{"compound": "clean GaP(001)-(2×4) mixed-dimer reconstruction", "system": "reaction AsH2C(CH3)3(g) → AsHC(CH3)3* + H* (dissociative adsorption; AsHC(CH3)3 goes to the Ga atom and H to the P atom) at the two atoms of one dimer (bare Ga and bare P), simulation box cross-sectional area: 2.36 nm2", "method": "r²SCAN+rVV10", "length of the new As-Ga bond in the product [Å]": 2.45, "length of the new H-P bond in the product [Å]": 1.41}